Calculated properties

magnesium metaborate (space group I4/m) | r²SCAN | formation energy per atom -2.6 eV atom⁻¹
BC8 carbon | LDA (remark: doubtful: it includes the strain energy of another functional's geometry) | energy relative to the C2/m phase 529.1 meV per atom
Mg$_4$SiGeO$_8$ (space group F$\bar{4}$3m), (001) biaxial strain, ε$_∥$ = +1.5%, ε$_⊥$ = 0 | HSE12s | calculated E$_g$ 6.1 eV
CZTS (space group Pmn2$_1$), under an applied pressure of 12 GPa | HSE06 | strong-absorption onset (α = 10 μm⁻¹) 3.444 eV | reflectance (589 nm) 21.60 % | real part of the complex refractive index at 589 nm 2.730 | extinction coefficient at 589 nm 0.131 | real part of the complex refractive index at 193 nm 2.662 | extinction coefficient at 193 nm 1.382 [lab value: Cu2ZnSnS4 (I-4) at ambient pressure: refractive index = 2.817 (at 590.4 nm, 300 K, spectroscopic ellipsometry)]
Rb$_2$Au$_6$SnSi (space group R3m) | HSE06 (remark: doubtful: the gap is so narrow that the bands may be crossed or inverted) | calculated E$_g$ 0.1 eV
CsCrTe$_2$ (space group R3m), under an applied pressure of 0.5 GPa | MN15 | maximum spin magnetic moment on a single atom 3.706 Bohr magnetons
Y$_3$GaO$_6$ (space group Cmc2$_1$), [100] axis strained uniaxially by +1.6% | PBEsol (remark: doubtful) | directionally averaged hole effective mass (harmonic mean) 1.808 m₀
TaFe$_6$Ga (space group P4/mmm) | LAK (remark: doubtful: it includes the strain energy of another functional's geometry) | formation energy per atom 0.2 eV atom⁻¹